| Crystal | Space group | System | Method | Result | lab value |
|---|---|---|---|---|---|
| Ta2V3Os(10-10) | P6_3/mmc | - | DFT-r2SCAN | work function Φ 4.3 eV | - |
| orthorhombic indium monosulfide | - | - | r²SCAN+rVV10 | volumetric mass density 5.15 g/cc; E_coh 3.57 eV per atom | density = 5.18 g/cm³ |
| MgMn5O8 | I-4m2 | - | r²SCAN+U | shear modulus 55 GPa; Young's modulus E 146 GPa | - |
| In15Ge16ReTe48 | C2 | - | r²SCAN+rVV10 | volumetric mass density 6.02 g/cc; energy above the lowest-energy combination of other phases 18 meV per atom; E_coh 3.15 eV per atom; DOS(E_F) 0.00 per eV per atom | - |
| SrRh | R-3m | - | DFT-r2SCAN | enthalpy of formation -0.2 eV per atom | - |
| Pd5Cd2Tl | I4/mmm | compare: mixture | RPBE against the same mixture relaxed again | E_RPBE(compound) − E_RPBE(competing-phase mixture) 6 meV per atom | - |
| La2Pt4B(011) | P2_1/m | - | DFT-PBEsol | work function Φ 3.8 eV | - |
| Ca2BeN2 | I4/mmm | neutral beryllium vacancy | DFT-r2SCAN | total magnetic moment change ΔM upon vacancy formation 0.00 μ_B | - |
| Ti2GaO | P6_3/mmc | - | DFT-PBEsol | enthalpy of formation -1.6 eV per atom | - |
| BaCaGe | Pnma | - | DFT-r2SCAN | volumetric mass density 4.15 g/cc; energy above the lowest-energy combination of other phases -37 meV per atom; E_coh 3.38 eV per atom | - |
| InSbTe | P2_1/m | - | DFT-r2SCAN | cell volume per atom 35 Å^3/atom | - |
| Ba2AsS3I | Pnma | - | r²SCAN+rVV10 | volumetric mass density 4.53 g/cc; energy above the lowest-energy combination of other phases -45 meV per atom; E_coh 4.28 eV per atom | - |